{"compound": "single In_ad on bare, dimerized Si(100) (buckled, p(2×2))", "system": "unreacted with the surface", "method": "r2SCAN+rVV10", "remark": "this method missed its lab check", "binding energy against the free atom (positive if bound) [eV]": 2.76}